monoclinic Y2CoSnO6 [P2_1/c]
functional: HSE06+D3
computed direct gap Eg^dir: 4.44 eV

orthorhombic AgF2 (silver(II) fluoride) [Immm]
functional: r²SCAN
magnetic moment: 0.00 μ_B/atom